Simulation summary

OFR2 run on FeRhZr2 in #65 finished: net magnetic moment = 0.19 μB per atom
r²SCAN run on CInTiV in #187 finished: formation energy = -0.64 eV per atom
r²SCAN run on CSi3Ta8 in #89 (remark: without LO-TO splitting) finished: highest zone-center phonon frequency = 473 cm⁻¹
SCAN run on AlInPSb in #160, -1.2% biaxial strain in the (0001) plane finished: density of states within about 0.2 eV of the Fermi level = 0.057 states/eV per atom